Computed values

According to HSE06+D3, triclinic C₆H₄BrNO₂ (P1̄, #2) (at a pressure of 1.5 GPa) has a calculated band gap of 4.15 eV.
According to HSE06, rhombohedral CuInSTe (R3m, #160) has a calculated band gap of 0.00 eV.
At the PBEsol level, tetragonal Sc₅Co₄Ga (P4/mmm, #123) (+1.6% axial strain in the [100] direction) shows a calculated band gap of 0.00 eV.
According to HSEsol, NbMo8 (I4/mmm) has a calculated band gap of 0.00 eV.
According to TASK, orthorhombic PF₃ (Ama2, #40) (+1.5% isotropic strain within the (100) plane) has a calculated band gap of 7.46 eV.
According to HSE06, hexagonal ZnTe (P6₄22, #181) has a calculated band gap of 1.27 eV. In experiments on ZnTe (phase not stated), the band gap is 2.25 eV (direct, mainly room-temperature values).
According to PBEsol, tetragonal SmTi₂FeN (P4/mmm, #123) (at a pressure of 3 GPa) has a calculated band gap of 0.00 eV.
At the MVS level, tetragonal PdMn (P4/mmm, #123) shows a calculated band gap of 0.00 eV.
At the PBEsol+DMFT level, Y3CoC4 (C2/m) shows a calculated band gap of 0.00 eV.
According to HSE06, ScGa5B2N8 (P3m1) has a calculated band gap of 3.17 eV.
At the optPBE-vdW level, rhombohedral Zr₃Te₂Se (R32, #155) shows a calculated band gap of 0.00 eV.
At the TPSS level, orthorhombic Pt₅Cu (Amm2, #38) shows a calculated band gap of 0.00 eV.
According to HSE06, rhombohedral GeZr₃SnO₁₀ (R3m, #160) (fixed HfZr₃SnO₁₀ cell) has a calculated band gap of 2.62 eV.
At the r2SCAN level, tetragonal BaSr₃Pd (I4mm, #107) shows a calculated band gap of 0.00 eV.
According to LDA, cubic PdNbSe (P2₁3, #198) has a calculated band gap of 0.00 eV.
At the DD-RSH-CAM level, CaTiN2 (I-42d) shows a calculated band gap of 4.23 eV.